Calculated properties

* third intermediate in the aqueous cleavage of the Si-O bond of Si(OSiH3)F2-OSiH3 (a cluster model of SiO2) by F⁻ with NH4⁺, 3 further explicit waters, etchant at 1 mol/L, its parts already together, associative path; at this point: adduct: B3LYP-D4/C-PCM Si–O distance to the leaving group 1.742 Å
* third intermediate in the aqueous cleavage of the Si-O bond of SiF3-OSiH3 (a cluster model of SiO2) by OH⁻ with N(CH3)4⁺, 3 further explicit waters, etchant at 1 mol/L, its parts already together, associative path; at this point: adduct: B3LYP-D4/C-PCM Si–O distance to the leaving group 2.004 Å
* first transition state in the aqueous cleavage of the Si-O bond of Si(OSiH3)(OH)2-OSiH3 (a cluster model of SiO2) by acetic acid, 3 further explicit waters, etchant at 1 mol/L, associative path; at this point: Si-O forms: B3LYP-D4/C-PCM Si–O distance to the leaving group 1.635 Å, imaginary-mode frequency ν<sub>i</sub> (magnitude) 102 cm^-1, internuclear distance of the nascent Si–O bond 2.271 Å, angle θ between the incipient bond and the bond to the leaving group (LG) 82 °
* second intermediate in the aqueous cleavage of the Si-O bond of Si(OSi(OH)3)F2-OSi(OH)3 (a cluster model of SiO2) by HF with H3O⁺, 3 further explicit waters, etchant at 1 mol/L, its parts already together, associative path; at this point: adduct: B3LYP-D4/C-PCM Si–O distance to the leaving group 1.974 Å
* the second transition state in the aqueous cleavage of the Si-O bond of Si(OSiH3)(OH)2-OSiH3 (a cluster model of SiO2) by NH2OH (by its O), 3 further explicit waters, etchant at 1 mol/L, associative path; at this point: Si-O breaks: B3LYP-D4/C-PCM Si–O distance to the leaving group 2.346 Å, imaginary-mode frequency ν<sub>i</sub> (magnitude) 202 cm^-1
* the intermediate in the aqueous cleavage of the Si-O bond of Si(OH)3-OSi(OH)3 (a cluster model of SiO2) by F⁻ with NH4⁺, 3 further explicit waters, etchant at 1 mol/L, its parts already together, associative path; at this point: adduct: B3LYP-D4/C-PCM Si–O distance to the leaving group 1.730 Å, new-bond length d(Si–F) 1.738 Å, new bond–leaving group bond angle 176 °
* aqueous-phase SiF<sub>3</sub>-OSi(OSiH<sub>3</sub>)<sub>3</sub>, prior to attack on the bond marked by the dash: B3LYP-D4/C-PCM Si–O distance to the leaving group 1.575 Å
* the second transition state in the aqueous cleavage of the Si-O bond of Si((CH2)3NH2)(OH)2-OSiH3 (a cluster model of a low-k film or a silane's monolayer) by water, 3 further explicit waters, in pure water, associative path; at this point: H transfer: B3LYP-D4/C-PCM Si–O distance to the leaving group 1.749 Å, imaginary-mode frequency ν<sub>i</sub> (magnitude) 473 cm^-1